Simulation summary

interface of BaTi₀.₂₅Hf₀.₇₅O₃ with YInO₃ grown on PbZr₀.₅Hf₀.₅O₃(001); a dielectric-dependent hybrid+SOC (remark: this method failed a lab check: barrier for electrons); electron barrier from the first layer into the second 0.308 eV